First-principles data

1. wurtzite-derived Mg2N3P, Y_Mg, 1 of 16 replaced: DFT-r2SCAN net spin magnetisation per cell 1 Bohr magnetons
2. GeSe2 (germanium(IV) selenide) (space group I-42d), Pd_Ge, 1 of 16 replaced: DFT-PBEsol net spin magnetisation per cell 2 Bohr magnetons, largest local spin magnetic moment μ_spin 0.365 Bohr magnetons
3. CdZn2O3 (space group Pm), Fe substituting for Zn (site 2 of 4), 1 in 8: DFT-PBEsol (remark: doubtful: the moment doesn't fit the electron count, so bands are partly filled on this k-mesh) net spin magnetisation per cell 4.562 Bohr magnetons, largest local spin magnetic moment μ_spin 3.533 Bohr magnetons
4. ordered Sr0.5Ca0.5CrO4 (space group I-4m2), V_O (q = 0) (site 2 of 2), 36-atom supercell: r²SCAN+rVV10 net spin magnetisation per cell 2 Bohr magnetons, largest local spin magnetic moment μ_spin 1.403 Bohr magnetons
5. YInO3 (yttrium indate) (space group P63cm), Ba_Y (site 2 of 2), 1 of 6 replaced: DFT-PBEsol net spin magnetisation per cell 1 Bohr magnetons, largest local spin magnetic moment μ_spin 0.084 Bohr magnetons
6. ordered In0.375Ga0.625Se (space group P3m1), V_Ga (q = 0) (site 3 of 5), 64-atom supercell: r²SCAN+D3(BJ) (remark: doubtful: the moment doesn't fit the electron count, so bands are partly filled on this k-mesh) net spin magnetisation per cell 0.779 Bohr magnetons, largest local spin magnetic moment μ_spin 0.069 Bohr magnetons
7. Li3VF6 (space group C2/c), neutral V-on-Li antisite (site 5 of 5), 60-atom cell: DFT-r2SCAN net spin magnetisation per cell 16 Bohr magnetons, largest local spin magnetic moment μ_spin 2.236 Bohr magnetons
8. AlCoMn2 (space group F-43m), Hg_Al, 1 of 8 replaced: DFT-r2SCAN (remark: doubtful: the run may have ended in a false, metastable or unconverged electronic or spin state) net spin magnetisation per cell 63 Bohr magnetons, largest local spin magnetic moment μ_spin 3.661 Bohr magnetons
9. ordered Hf0.2Zr0.8Se2 (space group C2/m), V_Se (q = 0) (site 3 of 5), 30-atom supercell: BEEF-vdW (remark: doubtful: the moment doesn't fit the electron count, so bands are partly filled on this k-mesh) net spin magnetisation per cell 1.112 Bohr magnetons, largest local spin magnetic moment μ_spin 0.255 Bohr magnetons
10. CsSe3YZn (space group Cmcm), N_Se (4-fold site), 1 of 18 replaced: DD-RSH-CAM (remark: doubtful) net spin magnetisation per cell 1 Bohr magnetons
11. N6Sc5Y (space group P4/mmm), V_Sc (q = 0) (site 2 of 3), 48-atom supercell: DFT-r2SCAN (remark: doubtful: the moment doesn't fit the electron count, so bands are partly filled on this k-mesh) net spin magnetisation per cell 1.349 Bohr magnetons, largest local spin magnetic moment μ_spin 0.228 Bohr magnetons
12. zincblende gallium mononitride (space group F-43m), Pt_Ga, 1 of 27 replaced: r²SCAN+rVV10 net spin magnetisation per cell 3 Bohr magnetons, largest local spin magnetic moment μ_spin 1.125 Bohr magnetons
13. PbSe2 (lead diselenide) (space group I4/mcm), vanadium dopant on a lead site, V doping level: 25%: DFT (LDA) (remark: doubtful) net spin magnetisation per cell 0.000 Bohr magnetons, largest local spin magnetic moment μ_spin 0.000 Bohr magnetons
14. CuPN2 (space group I-42d), Fe substituting for Cu, 1 in 8: DFT-PBEsol net spin magnetisation per cell 3 Bohr magnetons, largest local spin magnetic moment μ_spin 2.425 Bohr magnetons
15. Gd7RuI12 (space group R-3), Br substituting for I (site 2 of 2), 8.33% Br: DFT-r2SCAN net spin magnetisation per cell 52 Bohr magnetons, largest local spin magnetic moment μ_spin 7.224 Bohr magnetons
16. Li2FeBr4 (space group Cmmm), Bi substituting for Fe, 1 in 4: DFT-PBEsol net spin magnetisation per cell 11 Bohr magnetons, largest local spin magnetic moment μ_spin 3.311 Bohr magnetons
17. ZnN6 (space group C2), Cl substituting for Zn, 25% Cl: DFT-r2SCAN net spin magnetisation per cell 1 Bohr magnetons, largest local spin magnetic moment μ_spin 0.131 Bohr magnetons
18. Ba2NiTe4O10Cl2 (space group P-1), N substituting for O (site 5 of 5), 1 in 20: BEEF-vdW (remark: doubtful: the moment doesn't fit the electron count, so bands are partly filled on this k-mesh) net spin magnetisation per cell 1.994 Bohr magnetons, largest local spin magnetic moment μ_spin 1.506 Bohr magnetons
19. MoTe2, Al substituting for Mo in a sheet, 1 in 12: DFT-HSE06 net spin magnetisation per cell 1 Bohr magnetons, largest local spin magnetic moment μ_spin 0.629 Bohr magnetons
20. FeIn7Se8 (space group Cm), long dopant–dopant distance: BEEF-vdW (remark: doubtful: the moment doesn't fit the electron count, so bands are partly filled on this k-mesh) net spin magnetisation per cell 7.827 Bohr magnetons, largest local spin magnetic moment μ_spin 3.220 Bohr magnetons
21. TlCdZrF7 (space group Cmcm), neutral F vacancy (site 4 of 4), 40-atom cell: DFT-HSE06 net spin magnetisation per cell 1 Bohr magnetons
22. CoMgZr (space group Cmcm), V_Zr (q = 0), 36-atom supercell: DFT-PBEsol (remark: doubtful) net spin magnetisation per cell 1.862 Bohr magnetons
23. Ge3HfO8 (space group P2/m), Ag_Ge (site 2 of 2), 1 of 12 replaced: DFT-r2SCAN net spin magnetisation per cell 1 Bohr magnetons, largest local spin magnetic moment μ_spin 0.359 Bohr magnetons
24. HgNaPbSb (space group F-43m), Bi_Pb, Bi doping level: 25%: DFT-HSE06 (remark: doubtful) net spin magnetisation per cell 0.250 Bohr magnetons, largest local spin magnetic moment μ_spin 0.027 Bohr magnetons
25. Ca3LiO6Sb (space group R-3c), Na_Ca, 1 of 12 replaced: r²SCAN+D3(BJ)-ATM net spin magnetisation per cell 1 Bohr magnetons, largest local spin magnetic moment μ_spin 0.079 Bohr magnetons
26. CoMn2TiO6 (space group R3), Sn substituting for Mn (site 1 of 2), 1 in 8: DFT-PBEsol (remark: doubtful: the moment doesn't fit the electron count, so bands are partly filled on this k-mesh) net spin magnetisation per cell 20.13 Bohr magnetons, largest local spin magnetic moment μ_spin 3.763 Bohr magnetons
27. FrVTe2 (space group C2/c), Cs substituting for Fr, 12.5% Cs: DFT-r2SCAN net spin magnetisation per cell 16 Bohr magnetons, largest local spin magnetic moment μ_spin 2.105 Bohr magnetons
28. BiCrF6 (space group R-3), Bi_Cr (q = 0), 32-atom supercell: DFT-r2SCAN net spin magnetisation per cell 9 Bohr magnetons, largest local spin magnetic moment μ_spin 2.541 Bohr magnetons
29. chalcopyrite AgGaS2 (space group I-42d), Se substituting for Ag, 1 in 8: DFT-PBEsol net spin magnetisation per cell 1 Bohr magnetons, largest local spin magnetic moment μ_spin 0.256 Bohr magnetons
30. wolframite-type nickel(II) molybdate (space group P2/c), La_Mo, 1 of 4 replaced: PBEsol+SOC (remark: not the ground state) net spin magnetisation per cell 4.995 Bohr magnetons, largest local spin magnetic moment μ_spin 1.471 Bohr magnetons, maximum magnitude of the site-projected orbital moment 0.157 Bohr magnetons
31. macedonite (lead(II) titanate), Rh_Pb, 1 of 8 replaced: mBJ net spin magnetisation per cell 1 Bohr magnetons, largest local spin magnetic moment μ_spin 0.848 Bohr magnetons
32. GeSi5Sn6 (space group P3m1), V_Sn (q = 0) (site 4 of 6), 36-atom supercell: DFT-PBEsol (remark: doubtful) net spin magnetisation per cell 0.190 Bohr magnetons, largest local spin magnetic moment μ_spin 0.019 Bohr magnetons